Computed values

- tetragonal Cu2ZnSnS4 (copper zinc tin sulfide) [No. 82], uniaxially strained by -4.5% along [001], zero transverse strain: vdW-DF2 strain energy 11.41 meV/atom, stress along the uniaxial loading direction (positive for tension) -3.606 GPa
- tetragonal As4GeHg2Si [No. 82], [001] axis strained uniaxially by +2%: r²SCAN strain energy 1.597 meV/atom, stress along the uniaxial loading direction (positive for tension) 1.058 GPa
- rhombohedral BSe (boron monoselenide) [No. 166], +2% biaxial strain parallel to (0001): MACE-MPA-0+D3(BJ) (machine-learned potential) strain energy 9.099 meV/atom, average of the two in-plane principal stresses (tension taken as positive) 3.772 GPa
- orthorhombic NaSeTeY [No. 24], +1.6% (001) biaxial strain, out-of-plane dimension fixed: GGA-PBEsol (remark: doubtful: it relaxed to a cell whose proportions differ from the given one's by over 8%) strain energy 4.152 meV/atom, average of the two in-plane principal stresses (tension taken as positive) 1.267 GPa
- trigonal AlGaSSe [No. 156], -3% (0001) biaxial strain, out-of-plane dimension fixed: rev-vdW-DF2 strain energy 18.41 meV/atom, average of the two in-plane principal stresses (tension taken as positive) -4.315 GPa
- tetragonal PdPt3 [No. 139], +3% biaxial strain parallel to (001): rMS-RPBEl (remark: doubtful) strain energy 13.00 meV/atom
- B4 magnesium selenide, +3.6% (11-20) biaxial strain, out-of-plane dimension fixed: GGA-PBEsol strain energy 20.64 meV/atom, average of the two in-plane principal stresses (tension taken as positive) 3.341 GPa
- zinc-blende gallium antimonide, -1% biaxial strain parallel to (001): r²SCAN strain energy 1.700 meV/atom, average of the two in-plane principal stresses (tension taken as positive) -0.958 GPa
- MgSnO3 [P21/m], -0.8% uniaxial strain along [010]: BEEF-vdW strain energy 0.585 meV/atom, stress along the uniaxial loading direction (positive for tension) -1.562 GPa
- monoclinic Ac4SSe3Te2 [No. 8], [010] axis strained uniaxially by +1%: PET-MAD-S 1.6 (machine-learned potential) strain energy 0.596 meV/atom, stress along the uniaxial loading direction (positive for tension) 0.405 GPa
- trigonal AlAs2Ga3Sb2 [No. 156], -3% biaxial strain parallel to (11-20): optPBE-vdW strain energy 16.88 meV/atom, average of the two in-plane principal stresses (tension taken as positive) -3.381 GPa
- trigonal ordered Cd0.5Hg0.5S [No. 156], +2.4% (0001) biaxial strain, out-of-plane dimension fixed: LDA strain energy 11.80 meV/atom, average of the two in-plane principal stresses (tension taken as positive) 3.289 GPa
- rhombohedral Al2CNOSc [No. 166], [11-20] axis strained uniaxially by -3%: r²SCAN+rVV10 strain energy 11.20 meV/atom, stress along the uniaxial loading direction (positive for tension) -10.46 GPa
- NaZn2GaO4 [I-42m], +2% biaxial strain in the (110) plane, other dimensions held: CHGNet 0.3.0 (machine-learned potential) strain energy 6.595 meV/atom, average of the two in-plane principal stresses (tension taken as positive) 3.872 GPa
- Sc2InN3 [Immm], +3% uniaxial strain along [100], other dimensions held: GGA-PBEsol strain energy 12.00 meV/atom, stress along the uniaxial loading direction (positive for tension) 11.00 GPa
- zinc-blende ZnS [F-43m], -1% biaxial strain in the (111) plane: Stillinger-Weber (force field) strain energy 1.392 meV/atom, average of the two in-plane principal stresses (tension taken as positive) -1.210 GPa
- orthorhombic Al3Ni5 [No. 65], +3% biaxial strain parallel to (010): EAM (force field) strain energy 16.82 meV/atom, average of the two in-plane principal stresses (tension taken as positive) 7.470 GPa
- tetragonal AsBi2In4P [No. 82], +1.5% (001) biaxial strain, out-of-plane dimension fixed: PET-MAD-S 1.6 (machine-learned potential) strain energy 4.361 meV/atom, average of the two in-plane principal stresses (tension taken as positive) 1.399 GPa
- orthorhombic SiC (silicon carbide) [No. 44], +1.6% biaxial strain parallel to (100): Tersoff (force field) strain energy 9.894 meV/atom, average of the two in-plane principal stresses (tension taken as positive) 8.640 GPa
- famatinite Cu3S4Sb [No. 121], +1.6% biaxial strain parallel to (100): PET-MAD-S 1.6 (machine-learned potential) strain energy 2.323 meV/atom, average of the two in-plane principal stresses (tension taken as positive) 1.205 GPa
- zinc aluminate spinel [No. 227], -1% biaxial strain parallel to (110): r²SCAN+D3(BJ)-ATM strain energy 2.547 meV/atom, average of the two in-plane principal stresses (tension taken as positive) -4.389 GPa
- rhombohedral O12WY6 [No. 148], +3% (11-20) biaxial strain, out-of-plane dimension fixed: PET-MAD-S 1.6 (machine-learned potential) strain energy 24.05 meV/atom, average of the two in-plane principal stresses (tension taken as positive) 8.833 GPa
- monoclinic CsH2RbS2 [No. 6], +1.5% (100) biaxial strain, out-of-plane dimension fixed: GGA-PBEsol strain energy 1.104 meV/atom, average of the two in-plane principal stresses (tension taken as positive) 0.414 GPa
- monoclinic CdPb3Se4 [No. 12], -2.25% biaxial strain parallel to (010): r²SCAN strain energy 8.022 meV/atom, average of the two in-plane principal stresses (tension taken as positive) -2.112 GPa